DFT results

With HSE06 ΔSCF on r²SCAN+rVV10 geometries, we obtain for a C atom (in C4H10O3P; bonded to 3 H and C) of reacted BuPO3H2 (split into C4H10O3P (on Si) and H (on O)) on dried amorphous SiO2, with strained, exposed Si and 1.4 free OH per nm² (coverage 0.69 per nm²) (remark: not checked against measurements; one small patch, and a learned potential made the glass; the surface is metastable, as it has a lower form; other products may be lower) a core-level C 1s binding-energy shift (relative to C bonded to 3 H and C in gaseous BuPO3H2) of -0.21 eV. Calculations on a C atom (in C4H10AlO; bonded to 3 H and Al) of reacted AlMe2(OiPr) (split into C4H10AlO (on Ru) and CH3 (on Ru)) on clean (0001) surface of ruthenium (coverage 0.99 × 10¹⁴ cm⁻²) with RPBE ΔSCF on r²SCAN+rVV10 geometries (remark: not checked against measurements; other products may be lower) yield a core-level C 1s binding-energy shift (relative to C bonded to 3 H and Al in gaseous AlMe2(OiPr), after adding the adsorbate-free surface's work function) of -1.32 eV. Calculations on a C atom (bonded to 3 H and C; the lower in binding energy of 2 such) of intact adsorbed iPrOH on amorphous HfO2 surface at a coverage of 6.7 OH per nm² (coverage 0.84 × 10¹⁴ cm⁻²) with PBEsol ΔSCF on r²SCAN+rVV10 geometries (remark: not checked against measurements; one small patch, and a learned potential made the glass) yield a core-level C 1s binding-energy shift (relative to C bonded to 3 H and C in gaseous iPrOH) of -1.11 eV.